{"compound": "MgCd2Sc6In3", "space_group": "C2/m", "method": "r²SCAN", "ρ [g/cm^3]": 5.384, "average nearest-neighbour interatomic distance [angstrom]": 3.031, "unit cell dimension a [angstrom]": 10.00, "b lattice parameter [angstrom]": 7.094, "length of lattice vector c [angstrom]": 7.884, "cell angle beta (conventional cell) [degrees]": 107.8}
{"compound": "ScAsS2", "space_group": "P1", "method": "r²SCAN", "lowest zone-center optical phonon frequency (negative if imaginary) [cm^-1]": 72.07, "mean clamped-ion dielectric constant": 7.141, "direction-averaged n(0)": 2.672}
{"compound": "V2InN", "space_group": "R-3m", "method": "r²SCAN", "density of states within about 0.2 eV of the Fermi energy [states/eV per atom]": 0.889, "mean magnitude of the group velocity on the Fermi surface [10⁵ m/s]": 3.203, "unscreened plasma energy averaged over polarisation directions [eV]": 4.846, "in-plane Drude plasma frequency [eV]": 4.799, "c-axis Drude plasma frequency [eV]": 4.940, "ρ × λ (directional average) [10⁻¹⁶ Ω m²]": 8.210}
{"compound": "Bi2Sr2O7", "space_group": "Imma, no. 74", "method": "PBEsol", "atomic volume [Å³ per atom]": 15.1}